GGA-PBEsol predicts that monoclinic Mg₄Zr₄NiPd₇ (#8) has a DOS within ~0.4 eV of EF of 0.636 states/eV per atom.
PBEsol+DMFT predicts that Co4PtNi3 (C2/m) (-2.25% biaxial strain in the (100) plane) has a largest long-lived d-shell local moment in the paramagnetic state of 0.982 Bohr magnetons, a highest instantaneous on-site magnetic moment of the d electrons of 1.674 Bohr magnetons and a quasiparticle mass enhancement factor m*/mb of 2.304.
GFN1-xTB (tight binding) gives trigonal Sn₅Ge₆C (#156) an average volume per atom of 26 Å^3/atom.
MACE-MPA-0 (machine-learned potential) gives MnP-type NiSi (+6.75% [001]/[010] shear strain) an energy relative to the unstrained structure of 18.27 meV atom⁻¹ and a shear stress component of 7.065 GPa.
r²SCAN predicts that triclinic C₄H₅N₃O₂ (#1) (-1% [010] uniaxial strain) has a calculated band gap of 2.5 eV.
GGA-PBEsol gives monoclinic BaNaNiF₆ (#5) an average Na-site bond length (4 nearest neighbors) of 2.244 Å.
r²SCAN gives orthorhombic Fe₅Mn₆Ge (#71) a net magnetic moment μ of 3.0 μ_B/atom.
HSE gives monoclinic SnPtTe₄ (#12) a DOS within ~0.2 eV of EF of 0.083 states/eV per atom.